{"compound": "trigonal AlBaSiH", "space_group": "P3m1, trigonal", "system": "+0.5% biaxial strain in the (0001) plane", "method": "PBE", "remark": "doubtful", "hole mass (harmonic mean over directions) [m_e]": 0.709}
{"compound": "trigonal ZrHfGeO6", "space_group": "P3m1, trigonal", "method": "PBEsol", "energy of formation [eV/atom]": -2.73}
{"compound": "rhombohedral CuLi", "space_group": "R-3m, rhombohedral", "method": "PBEsol", "volume [Å³/atom]": 12.3}
{"compound": "trigonal Zn2Ca2S3Se", "space_group": "P3m1, trigonal", "method": "SCAN", "volume [Å³/atom]": 25.6}
{"compound": "Pt3PdGe2Si2", "space_group": "Pm", "system": "+1.5% biaxial strain in the (010) plane, other dimensions held", "method": "r²SCAN+rVV10", "density of states within about 0.2 eV of the Fermi level [states/eV per atom]": 0.263}
{"compound": "rhombohedral Pb2CdMgO6", "space_group": "R3, rhombohedral", "method": "LDA", "remark": "doubtful: it includes the strain energy of another functional's geometry", "energy of formation [eV/atom]": -1.55}
{"compound": "CdI2-type MgI2", "space_group": "P-3m1", "system": "-1.6% biaxial strain in the (0001) plane", "method": "optB88-vdW", "remark": "without LO-TO splitting", "top optical phonon [cm-1]": 271}
{"compound": "orthorhombic CsNS", "space_group": "Amm2, orthorhombic", "method": "r²SCAN+D4", "density of states within about 0.2 eV of the Fermi level [states/eV per atom]": 0.898, "mean Fermi velocity [10⁵ m/s]": 3.056}
{"compound": "Pt3IrGeSi3", "space_group": "Pm", "method": "MACE-MPA-0 (machine-learned potential)", "remark": "without LO-TO splitting", "top optical phonon [cm-1]": 382}
{"compound": "rocksalt LiF", "experimental value": "formation enthalpy -616 kJ/mol (298.15 K)", "method": "PBE", "energy of formation [eV/atom]": -2.96}
{"compound": "Ca2Cl3Br", "space_group": "P-6m2", "method": "PBEsol", "shear modulus (Hill average) [GPa]": 7.09, "Young's modulus (Hill average) [GPa]": 19.54, "elastic constant C11 [GPa]": 32.39, "elastic constant C12 [GPa]": 29.51, "elastic constant C13 [GPa]": 2.79}
{"compound": "trigonal Mn3HgTe4", "space_group": "P-3m1, trigonal", "method": "PET-OMat-S (machine-learned potential)", "shear modulus (Hill average) [GPa]": 7.98, "Young's modulus (Hill average) [GPa]": 20.14, "elastic constant C11 [GPa]": 39.73, "elastic constant C12 [GPa]": 10.05, "elastic constant C13 [GPa]": 7.18, "elastic constant C33 [GPa]": 14.36}
{"compound": "YScSi2O7", "space_group": "C2", "method": "PBEsol", "hole mass (harmonic mean over directions) [m_e]": 2.361}
{"compound": "In4SiO8", "space_group": "C2/m", "system": "at 1.5 GPa", "method": "PBEsol", "volume [Å³/atom]": 12.7}
{"compound": "cubic TiC", "space_group": "Fm-3m, cubic", "system": "on the lattice of HfC", "experimental value": "unstrained TiC (cubic, Fm-3m): shear modulus 182 GPa (293 K, polycrystal average from single-crystal data); unstrained TiC (fcc, Fm-3m): Young's modulus 450 GPa", "method": "AM05", "density of states within about 0.2 eV of the Fermi level [states/eV per atom]": 0.177, "mean Fermi velocity [10⁵ m/s]": 5.331, "shear modulus (Hill average) [GPa]": 100.9, "Young's modulus (Hill average) [GPa]": 226.9, "elastic constant C11 [GPa]": 188.0, "elastic constant C12 [GPa]": 57.01}
{"compound": "tetragonal MnPt2Ni3", "space_group": "P4/mmm, tetragonal", "method": "PBEsol", "density [g/cm³]": 13.80, "mean distance to the nearest neighbour [Å]": 2.541, "lattice constant a [Å]": 2.680, "lattice constant c [Å]": 10.40, "mean distance from the Ni site to its first shell of neighbours [Å]": 2.639}